Calculated properties

Task: estimate the r2SCAN result for a B interstitial (B_i) in Si1 Ti1 in Pnma (most stable position, B coordination: 2 Si + 4 Ti).
Answer: lowest of the three local vibrational mode energies of B (host atoms fixed) 52 meV, intermediate ħω of the three localized B modes in a rigid host lattice 88 meV and energy of the highest of the three local vibrational modes of B in a frozen host lattice 89 meV

Task: estimate the optB88-vdW//r2SCAN+rVV10 result for the reaction SiH3(NiPr2) → SiH2(NiPr2)* + H* (SiH3(NiPr2) = (diisopropylamino)silane) at a full inhibitor layer of aniline (bound by aniline → C6H6N* + ½ H2; 5.4 per nm²), less one molecule per cell, on bare copper(111) (1.48 nm² supercell) (remark: not checked against measurements).
Answer: reaction energy from the separated reactants to the adsorbed products 1.51 eV